Calculations on the prereaction complex for the insertion Ti(CH₃)Cl₃(g) + SiCl₂(g) → Ti(SiCl₃)(CH₃)Cl₂(g) (singlet) with PBE0-D3(BJ)//ωB97X-D3(BJ) (remark: not checked against measurements) yield a relative enthalpy at 298 K (vs. separated reactants) of -33.7 kJ mol⁻¹. With PW6B95-D3(BJ)//ωB97X-D3(BJ), we obtain for an intermediate of the gas-phase ligand exchange MoH2(EtCp)2 + AlH3 → MoH3(EtCp) + AlH2(EtCp) (singlet, with both the old and the new bonds) (remark: not checked against measurements) a relative enthalpy at 298 K (vs. separated reactants) of 5.8 kJ mol⁻¹. Calculations on a reaction intermediate of WBr₅ + BCl₃ → WBr₄Cl + BBrCl₂ (ligand exchange, gas phase) (doublet, with both the old and the new bonds) with r²SCAN-D4//ωB97X-D3(BJ) (remark: not checked against measurements; strong spin-orbit coupling is left out) yield a relative enthalpy at 298 K (vs. separated reactants) of 3.8 kJ mol⁻¹. With r²SCAN-D4//ωB97X-D3(BJ), we obtain for the prereaction complex for the insertion BBr₃(g) + SiHCl(g) → BBr₂SiHBrCl(g) (singlet) (remark: not checked against measurements) a relative enthalpy at 298 K (vs. separated reactants) of -93.4 kJ mol⁻¹. Calculations on the reactant complex of the gas-phase abstraction Al(CH3CH(CH3)O)(CH3)2 + Br → Al(CH3CH(CH2)O)(CH3)2 + HBr (doublet) with PW6B95-D3(BJ)//ωB97X-D3(BJ) (remark: not checked against measurements) yield a relative enthalpy at 298 K (vs. separated reactants) of -130.1 kJ mol⁻¹. With PBE0-D3(BJ)//ωB97X-D3(BJ), we obtain for an intermediate of the gas-phase silylation Rh(EtCp)(cod) + SiH4 → Rh(SiH3)(cod) + EtCpH (singlet, whose only reacting bonds are the old Rh-C and the new Rh-Si; EtCpH: 1-ethylcyclopentadiene, cod: 1,5-cyclooctadiene) (remark: not checked against measurements) a relative enthalpy at 298 K (vs. separated reactants) of 12.1 kJ mol⁻¹. Calculations on the reactant complex of the gas-phase ligand exchange Nb((CH3)3CN)(N(CH3)2)3 + BCl3 → Nb((CH3)3CN)(N(CH3)2)2Cl + BCl2N(CH3)2 (singlet) with PW6B95-D3(BJ)//ωB97X-D3(BJ) (remark: not checked against measurements) yield a relative enthalpy at 298 K (vs. separated reactants) of -171.2 kJ mol⁻¹. Calculations on a reaction intermediate of CuI + Al(C₂H₅)₃ → Cu(C₂H₅) + Al(C₂H₅)₂I (ligand exchange, gas phase) (singlet, with both the old and the new bonds) with r²SCAN-D4//ωB97X-D3(BJ) (remark: not checked against measurements) yield a relative enthalpy at 298 K (vs. separated reactants) of -162.7 kJ mol⁻¹.